Computed values

| crystal | space group | functional | result |
|---|---|---|---|
| monoclinic Ba2 Ge2 Sn3 | C2/m | r2SCAN | nearest-neighbour spacing d(Ge–Ge) 2.47 angstrom; NN Sn–Ge separation 2.75 angstrom; NN Ba–Ge separation 3.47 angstrom |
| monoclinic Ba2 F8 K1 Tl1 | P2/m | r2SCAN | NN Tl–F separation 2.22 angstrom; NN Ba–F separation 2.55 angstrom; NN K–F separation 2.63 angstrom |
| tetragonal Ce3 Zn22 | I41/amd | r2SCAN | nearest-neighbour spacing d(Zn–Zn) 2.53 angstrom; NN Ce–Zn separation 3.08 angstrom |
| orthorhombic La4 N2 Te3 | Pnma | r²SCAN+rVV10 | NN La–N separation 2.33 angstrom; NN La–Te separation 3.16 angstrom |
| orthorhombic Ti1 Zn5 Zr6 | Cmmm | r2SCAN | NN Zr–Zn separation 2.84 angstrom; NN Zr–Ti separation 2.93 angstrom |
| monoclinic C7H15NO5 | P21 | r²SCAN+rVV10 | NN H–O separation 0.97 angstrom; NN H–N separation 1.03 angstrom; NN C–H separation 1.09 angstrom; NN C–O separation 1.26 angstrom |
| trigonal Cs3 F9 Hg2 | P-3m1 | r2SCAN | NN Hg–F separation 2.12 angstrom; NN Cs–F separation 3.11 angstrom |
| tetragonal Pt9 Sc1 Ti2 | P4/mmm | r2SCAN | NN Ti–Pt separation 2.72 angstrom; nearest-neighbour spacing d(Pt–Pt) 2.76 angstrom; NN Sc–Pt separation 2.79 angstrom |
| monoclinic Ce2 Cs3 S6 Y1 | C2/m | r²SCAN+rVV10 | NN Y–S separation 2.78 angstrom; NN Ce–S separation 2.87 angstrom; NN Cs–S separation 3.47 angstrom |
| C14H24Si2 | C2/m | r²SCAN+rVV10 | NN C–H separation 1.08 angstrom; nearest-neighbour spacing d(C–C) 1.22 angstrom; NN Si–C separation 1.84 angstrom |
| tetragonal Cu1 In2 La1 Ni1 | P4/nmm | r2SCAN | NN Ni–In separation 2.49 angstrom; NN Cu–In separation 2.63 angstrom; NN La–Cu separation 3.32 angstrom |
| tetragonal Ca1 Cs1 F1 H2 | P4/mmm | r2SCAN | NN Ca–F separation 2.26 angstrom; NN Ca–H separation 2.29 angstrom; NN Cs–H separation 3.22 angstrom |
| rhombohedral Fe1 Ir1 O6 Tl2 | R-3 | r²SCAN+U | NN Ir–O separation 2.01 angstrom; NN Fe–O separation 2.04 angstrom; NN Tl–O separation 2.21 angstrom |
| monoclinic Bi2 Na3 Pu1 Te6 | C2/m | r²SCAN+rVV10 | NN Bi–Te separation 3.14 angstrom; NN Pu–Te separation 3.15 angstrom; NN Na–Te separation 3.20 angstrom |
| triclinic C24H16HgMn2N4S6Sb2 | P-1 | r²SCAN+rVV10 | NN H–C separation 1.08 angstrom; NN N–C separation 1.32 angstrom; nearest-neighbour spacing d(C–C) 1.36 angstrom; NN N–Mn separation 2.23 angstrom; NN Hg–S separation 2.37 angstrom; NN Sb–S separation 2.39 angstrom |
| monoclinic Br4 I1 Na1 | C2/c | r²SCAN+rVV10 | NN I–Br separation 2.65 angstrom; NN Na–Br separation 2.91 angstrom |
| Ba2ZnV2O8 | P21/c | r2SCAN | NN V–O separation 1.67 angstrom; NN Zn–O separation 1.94 angstrom; NN Ba–O separation 2.63 angstrom |
| monoclinic Ag1 Pd4 Sb1 | C2/m | r2SCAN | NN Pd–Sb separation 2.80 angstrom; NN Pd–Ag separation 2.81 angstrom; nearest-neighbour spacing d(Pd–Pd) 2.81 angstrom |
| Ba3Sr5MnTi7O24 | Cm | r²SCAN+U | NN Ti–O separation 1.88 angstrom; NN Mn–O separation 1.90 angstrom; NN Sr–O separation 2.68 angstrom; NN Ba–O separation 2.76 angstrom |
| monoclinic C7H6Cu2I2N2 | P21/c | r²SCAN+rVV10 | NN N–H separation 1.01 angstrom; NN C–H separation 1.08 angstrom; NN C–N separation 1.32 angstrom; NN Cu–N separation 1.98 angstrom; NN Cu–I separation 2.55 angstrom |
| orthorhombic Ca1 Cu1 S3 Sr1 | Cmcm | r2SCAN | NN Cu–S separation 2.28 angstrom; NN Ca–S separation 2.79 angstrom; NN Sr–S separation 3.02 angstrom |
| tetragonal Al1 Au2 Pt1 | P4mm | r2SCAN | NN Pt–Al separation 2.55 angstrom; NN Au–Al separation 2.72 angstrom; NN Au–Pt separation 2.94 angstrom |
| trigonal Br6 Hg1 Np1 Tl1 | P312 | r²SCAN+rVV10 | NN Hg–Br separation 2.84 angstrom; NN Np–Br separation 2.89 angstrom; NN Tl–Br separation 3.18 angstrom |
| Sc3Ru3As2P | P-62m | r2SCAN | NN Ru–P separation 2.41 angstrom; NN Ru–As separation 2.61 angstrom; NN Sc–P separation 2.69 angstrom |
| monoclinic ordered Rb1.5K0.5AuBi | Pm | r²SCAN+rVV10 | NN Au–Bi separation 2.74 angstrom; NN K–Au separation 3.49 angstrom; NN Rb–Au separation 3.57 angstrom |
| monoclinic Ba1 Bi1 Br1 | P21/m | r²SCAN+rVV10 | nearest-neighbour spacing d(Bi–Bi) 3.08 angstrom; NN Ba–Br separation 3.36 angstrom |
| monoclinic Ba2 La1 S6 U1 | P21/c | r²SCAN+rVV10 | NN U–S separation 2.60 angstrom; NN La–S separation 2.83 angstrom; NN Ba–S separation 3.14 angstrom |
| HfNbSn | I4mm | r2SCAN | NN Nb–Sn separation 2.97 angstrom; NN Hf–Nb separation 2.99 angstrom |
| monoclinic As1 N1 Sr3 | P21/m | r²SCAN+rVV10 | NN Sr–N separation 2.39 angstrom; NN Sr–As separation 3.16 angstrom |
| monoclinic Cr3 S6 Tl2 | C2/m | r2SCAN | NN Cr–S separation 2.39 angstrom; NN Tl–S separation 3.08 angstrom |
| orthorhombic B6 Cr2 V3 | Cmmm | r2SCAN | nearest-neighbour spacing d(B–B) 1.73 angstrom; NN Cr–B separation 2.17 angstrom; NN V–B separation 2.20 angstrom |
| Fr2ReF7 | C2/c | r2SCAN | NN Re–F separation 1.94 angstrom; NN Fr–F separation 2.98 angstrom |